DFT results

Crystal; Space group; System; Functional; Density of states within about 0.2 eV of the Fermi energy [states/eV per atom]
Zr4PbCdC2; #187; in the Zr4GeCdC2 lattice; rSCAN; 0.469